[r2SCAN+rVV10] film of fcc Ni (111) on hexagonal BN (0001) (remark: this method failed a lab check: work of separation): work of interfacial separation = 1.02 J m⁻²
[r2SCAN+rVV10] film of cubic TiIr3 (111) on tetragonal CdAs2 (100) (remark: this method failed a lab check: work of separation): work of interfacial separation = 2.05 J m⁻²
[r2SCAN+rVV10 with HSE06 band edges] monoclinic Lu2WO6 (100) on a hexagonal GaN (11-20) substrate: valence band offset (film relative to the substrate) = -2.21 eV, conduction band offset (film relative to the substrate) = -0.671 eV
[r2SCAN+rVV10] film of hexagonal SrAg5 (11-21) on C15 NdMg2 (111): work of interfacial separation = 1.85 J m⁻², minimum distance across the interface d_min = 2.64 Å, junction contact potential = 0.296 eV
[r2SCAN+rVV10] I4/mmm TiAl3(001) on Fm-3m Ag(111), fit 3: work of interfacial separation = 2.60 J m⁻², minimum distance across the interface d_min = 2.55 Å, junction contact potential = -0.119 eV
[r2SCAN+rVV10] film of hexagonal Pt2B (0001) on trigonal Sm2O2Se (01-11): minimum distance across the interface d_min = 2.06 Å, potential step due to the interface dipole = 1.50 eV
[r2SCAN+rVV10 with HSE06 band edges] ML MoSSe (S side down) contacted by CoSi2 (111) (remark: this method failed a lab check: a barrier's change between two contacts, against spectra): n-type SBH = 0.758 eV, p-type SBH = 1.19 eV
[r2SCAN+rVV10] Fe(110) on GeO2(101) (rutile structure): metal–substrate distance = 1.39 Å
[r2SCAN+rVV10] film of pyrochlore Bi2Ir2O7 (110) on cubic CdSe (110) (remark: this method failed a lab check: work of separation): work of interfacial separation = 0.683 J m⁻²
[r2SCAN+rVV10] film of bcc Nb (100) on Ruddlesden-Popper Ca3Ti2O7 (100): minimum distance across the interface d_min = 2.03 Å, potential step due to the interface dipole = 1.97 eV
[r2SCAN+rVV10 with HSE06 band edges] orthorhombic ScGe2 (010)/trigonal CaMg2N2 (10-11) interface, lattice match 3 (remark: this method failed a lab check: a barrier's change between two metals on one substrate): n-type SBH = 2.51 eV, p-type SBH = 0.792 eV
[r2SCAN+rVV10] film of delafossite PtCoO2 (01-12) on cubic Ti2C (110): work of interfacial separation = 3.67 J m⁻², minimum distance across the interface d_min = 1.88 Å, junction contact potential = 1.46 eV